DFT results

clean Co(0001) surface versus an a-SiO2 surface with 4.1 OH groups per nm², initial uptake of WF6 with no inhibitor, at 10 Pa precursor / transition-state theory on r²SCAN+rVV10 (no better than guessing on published processes) (remark: this method missed its lab check on sticking probabilities; first steps on ideal surfaces, not a film's selectivity; one patch of a glass that a learned potential made; the limits are for a further step that takes 1 s or no time; the slab has a lower form; this approach missed its lab check on selectivity; uptake on Co(0001) may be too high) / lower limit of log10 of the uptake rate on Co(0001) over that on SiO2 (250 °C): -0.3 / lower limit of log10 of the uptake rate on Co(0001) over that on SiO2 (400 °C): -2.8 / lower limit of log10 of the uptake rate on Co(0001) over that on SiO2 (550 °C): -4.4 / upper limit of log10 of the uptake rate on Co(0001) over that on SiO2 (250 °C): 4.8 / upper limit of log10 of the uptake rate on Co(0001) over that on SiO2 (400 °C): 4.8 / upper limit of log10 of the uptake rate on Co(0001) over that on SiO2 (550 °C): 4.6